Simulation summary

Within DFT-HSE06, CsVOBr₃Cl (space group P1, No. 1) is found to have an energy relative to the composition-weighted average of CsVOCl₄ and CsVOBr₄ in their C2 forms of -1.159 meV/atom.